When the (001) surface of BiSb7Te12 [C2/m] is calculated with DD-RSH-CAM, as a correction to r²SCAN+rVV10, the DD-RSH-CAM ionization potential is 4.72 eV and the DD-RSH-CAM electron affinity is 4.33 eV.

We ran r²SCAN on YNi6Ge4 [No. 166] and found that its volume per atom is 13 Å^3/atom.

When Ag2MgSiSeS3(010) [No. 8] is calculated with the study of adsorption in HSE06 (starting from r²SCAN's structures), the CO adsorption energy (HSE06) is -0.44 eV.

When Mg2Mn(PO4)2 [No. 14] is calculated with r²SCAN+U, the shear modulus is 39 GPa and the elastic modulus (E) is 99 GPa.